DFT results

B3 AlP (+0.8% axial strain in the [110] direction) was studied in PBEsol+D3, where its total energy per atom referenced to zero strain equals 0.497 meV atom⁻¹ and its σ (uniaxial, tension positive) equals 0.951 GPa.
Within PET-OMat-S (machine-learned potential), ZrCS in C2/m (-1% biaxial strain in the (001) plane) is found to have a total energy per atom referenced to zero strain of 2.061 meV atom⁻¹ and an average in-plane stress (tensile positive) of -2.314 GPa.
Within PET-MAD-S 1.6 (machine-learned potential), an isolated sheet of SnS₂ (ε_biax = +0.75% in plane) is found to have a total energy per atom referenced to zero strain of 1.336 meV atom⁻¹ and a mean in-plane 2D stress (positive = tensile) of 0.722 N/m.
Ga₈P₃NAs₄ in R3m (biaxial ε∥ = +0.75%, (0001) plane) was studied in MACE-MPA-0 (machine-learned potential), where its total energy per atom referenced to zero strain equals 1.108 meV atom⁻¹ and its average in-plane stress (tensile positive) equals 1.123 GPa.
Within PET-OMat-S (machine-learned potential), Zr₂Ni in I4/mcm (biaxial ε∥ = -1.2%, (001) plane) is found to have a total energy per atom referenced to zero strain of 2.795 meV atom⁻¹ and an average in-plane stress (tensile positive) of -2.024 GPa.
MgZn2O3 in Imm2 (+1.6% biaxial strain in the (001) plane, other dimensions held) was studied in PET-OMAD-S (machine-learned potential), where its total energy per atom referenced to zero strain equals 5.161 meV atom⁻¹ and its average in-plane stress (tensile positive) equals 4.230 GPa.
Within CHGNet 0.3.0+D3(BJ) (machine-learned potential), GeSiN2O in Cm (+1.5% uniaxial strain along [010]) is found to have a total energy per atom referenced to zero strain of 1.320 meV atom⁻¹ and a σ (uniaxial, tension positive) of 2.103 GPa.
Within CHGNet 0.3.0 (machine-learned potential), GeSi7 in R3m (+1% biaxial strain in the (0001) plane) is found to have a total energy per atom referenced to zero strain of 1.326 meV atom⁻¹ and an average in-plane stress (tensile positive) of 0.984 GPa.
KAlRu₂O₆ in Imm2 (biaxial ε∥ = -0.5%, (001) plane) was studied in DFT-r2SCAN, where its total energy per atom referenced to zero strain equals 0.564 meV atom⁻¹ and its average in-plane stress (tensile positive) equals -1.466 GPa.
Within SevenNet-0 (machine-learned potential), rock salt PbTe (biaxial ε∥ = -2%, (001) plane) is found to have a total energy per atom referenced to zero strain of 9.777 meV atom⁻¹ and an average in-plane stress (tensile positive) of -2.325 GPa.
Within rigid-ion Morse (force field), cuprite (Cu₂O) (biaxially strained by +1.5% in the (001) plane, cell otherwise fixed) is found to have a total energy per atom referenced to zero strain of 3.790 meV atom⁻¹ and an average in-plane stress (tensile positive) of 2.991 GPa.
HfSSe in P3m1 (biaxial ε∥ = +0.5%, (0001) plane) was studied in PET-OMAD-S+D3(BJ) (machine-learned potential), where its total energy per atom referenced to zero strain equals 0.475 meV atom⁻¹ and its average in-plane stress (tensile positive) equals 0.705 GPa.
Within PET-OMAD-S (machine-learned potential), PtAuNi₂Si₂ in P3m1 (biaxially strained by -1.5% in the (0001) plane, cell otherwise fixed) is found to have a total energy per atom referenced to zero strain of 8.457 meV atom⁻¹ and an average in-plane stress (tensile positive) of -6.903 GPa.
Within MACE-MPA-0 (machine-learned potential), wurtzite InN in P63mc (-2.25% biaxial strain in the (11-20) plane, other dimensions held) is found to have a total energy per atom referenced to zero strain of 13.76 meV atom⁻¹ and an average in-plane stress (tensile positive) of -6.358 GPa.
Within AM05, CoPd₃Si₄ in Pm (biaxial ε∥ = +2.4%, (001) plane) (remark: doubtful: it includes the strain energy of another functional's geometry) is found to have a total energy per atom referenced to zero strain of 15.12 meV atom⁻¹.
zinc-blende GaAs in F-43m (+2.4% biaxial strain in the (110) plane, other dimensions held) was studied in GFN1-xTB (tight binding), where its total energy per atom referenced to zero strain equals 10.92 meV atom⁻¹ and its average in-plane stress (tensile positive) equals 2.863 GPa.
Within GFN1-xTB (tight binding), Sn₃SiGe₄ in Amm2 (+0.8% axial strain in the [001] direction) is found to have a total energy per atom referenced to zero strain of 0.233 meV atom⁻¹ and a σ (uniaxial, tension positive) of 0.333 GPa.
An isolated sheet of ZrSe₃ (ε_biax = +1.6% in plane) was studied in DFT-PBEsol, where its total energy per atom referenced to zero strain equals 4.330 meV atom⁻¹ and its mean in-plane 2D stress (positive = tensile) equals 1.755 N/m.
Within MACE-MPA-0 (machine-learned potential), CsAuSe in Cmcm (+3.6% axial strain in the [100] direction) is found to have a total energy per atom referenced to zero strain of 3.373 meV atom⁻¹ and a σ (uniaxial, tension positive) of 0.711 GPa.
hcp Mg in P6₃/mmc (biaxially strained by -2.4% in the (11-20) plane, cell otherwise fixed) was studied in EAM (force field), where its total energy per atom referenced to zero strain equals 7.260 meV atom⁻¹ and its average in-plane stress (tensile positive) equals -2.322 GPa.
Within DFT-PBE, magnesite (MgCO₃) in R-3c (+3.6% axial strain in the [11-20] direction) is found to have a total energy per atom referenced to zero strain of 7.031 meV atom⁻¹ and a σ (uniaxial, tension positive) of 6.671 GPa.
Within CHGNet 0.3.0 (machine-learned potential), AgBiSeTe in R3m (-1.2% biaxial strain in the (11-20) plane) is found to have a total energy per atom referenced to zero strain of 0.155 meV atom⁻¹ and an average in-plane stress (tensile positive) of -0.041 GPa.
Within PET-OMat-S (machine-learned potential), AlAsO₄ in P3₁21 (+0.8% axial strain in the [0001] direction) is found to have a total energy per atom referenced to zero strain of 0.230 meV atom⁻¹ and a σ (uniaxial, tension positive) of 0.605 GPa.
Within WC, CdZnSe₂ in P3m1 (biaxial ε∥ = +0.5%, (0001) plane) is found to have a total energy per atom referenced to zero strain of 0.390 meV atom⁻¹ and an average in-plane stress (tensile positive) of 0.472 GPa.